KPdAlCl6 in P-1 was studied in r2SCAN+rVV10, where its computed band gap equals 1.2 eV.
Within r2SCAN meta-GGA, CoNi4As2 in Pnnm, No. 58 is found to have a magnetization M of 0.0 μB per atom.